At the HSE06 level, InGeSe [R-3m] shows a band gap Eg of an isolated single layer at the HSE06 level of 1.43 eV.